| crystal | space group | system | theory | remark | energy of cleavage [J m-2] |
|---|---|---|---|---|---|
| Bi3SbTe6 | Cm | atomically thin sheet, 2-layer | PBE+D3(BJ) | - | 0.5 |
| ScGaS3 | P3m1 | sheet, 2 layers | PET-OMat-S+D3(BJ) (machine-learned potential) | - | 0.5 |
| Sb2SeTe2 | R3m | atomically thin sheet, 2-layer | MACE-MPA-0+D3(BJ) (machine-learned potential) | - | 0.5 |
| ordered W0.5Mo0.5Te2 | Cm | atomically thin sheet, 2-layer | PBE+D3(BJ) | - | 0.6 |
| Si3H | P-3m1 | atomically thin sheet, 1-layer | rev-vdW-DF2 | - | 0.2 |
| TaSe2 | P6_3/mmc | atomically thin sheet, 5-layer | r2SCAN+D3(BJ)-ATM+SOC | doubtful: it includes the strain energy of another functional's geometry | 0.3 |
| ordered InSe0.5S0.5 | R3m | atomically thin sheet, 1-layer | PBE+D3(BJ) | - | 0.3 |
| γ-InSe | R3m | sheet, 3 layers | vdW-DF-cx | - | 0.3 |